Simulation summary

At the PBE+D3(BJ) level, AlTiO3 (P3m1) shows a lowest zone-center optical phonon frequency (negative if imaginary) of 118.9 1/cm.
At the MACE-MPA-0 (machine-learned potential) level, MgNiO2 (Fd-3m) shows a lowest zone-center optical phonon frequency (negative if imaginary) of 175.7 1/cm.
At the GGA-PBE level, CdPbSeTe (P3m1) shows a lowest zone-center optical phonon frequency (negative if imaginary) of 18.59 1/cm.
According to PBE+D3(BJ), AlB3N3As (Pmm2) has a lowest zone-center optical phonon frequency (negative if imaginary) of -159.8 1/cm.
At the GGA-PBEsol level, wurtzite magnesium telluride (P6_3mc) (under biaxial strain of -1.5% in the (0001) plane) shows a lowest zone-center optical phonon frequency (negative if imaginary) of 34.53 1/cm, a direction-averaged optical dielectric constant of 5.590, a zero-frequency electronic refractive index (directional average) of 2.364 and a Δn (ne − no) of 0.030.
According to PW91, InH2F (P4/mmm) has a lowest zone-center optical phonon frequency (negative if imaginary) of 63.03 1/cm.
At the GGA-PBEsol level, RuNiAl2 (P4/mmm) (-1% biaxial strain in the (001) plane) shows a lowest zone-center optical phonon frequency (negative if imaginary) of 172.0 1/cm.
According to MACE-MPA-0+D3(BJ) (machine-learned potential), PbSiPAs (R3m) has a lowest zone-center optical phonon frequency (negative if imaginary) of 12.10 1/cm.
At the GGA-PBEsol level, PZO (Amm2) (under biaxial strain of +1.5% in the (100) plane) shows a lowest zone-center optical phonon frequency (negative if imaginary) of -61.13 1/cm.
According to PET-OMat-S (machine-learned potential), MnNiAsBr (P3m1) has a lowest zone-center optical phonon frequency (negative if imaginary) of 51.71 1/cm.
At the MACE-MPA-0 (machine-learned potential) level, Sc3Al2BN6 (C2/m) shows a lowest zone-center optical phonon frequency (negative if imaginary) of -643.1 1/cm.
At the PET-OMat-S (machine-learned potential) level, an ultrathin sheet of Ga2TeSe shows a lowest zone-center optical phonon frequency (negative if imaginary) of 47.63 1/cm.